Crystal; Symmetry; System; Method; Result
ordered In0.25Al0.75N; P3m1; -2% biaxial strain in the (0001) plane; DFT (PBEsol); out-of-plane strain ε⊥ for the (0001) orientation 1.137 %
ferroelectric LiTaO3; R3c; -3% biaxial strain in the (0001) plane; PET-OMat-S (machine-learned potential); "strain energy Es 14.54 meV/atom; average of the two in-plane principal stresses (tension taken as positive) -7.521 GPa"
GdPd2P2; I4/mmm; -; DFT (r2SCAN); magnetic moment per atom 1.40 μB per atom
InAl5; C2/m; +4.5% uniaxial strain along [001]; DFT (PBE); "longest Al–neighbour distance in the first coordination sphere 3.086 Å; ⟨ε⊥⟩ -1.946 %"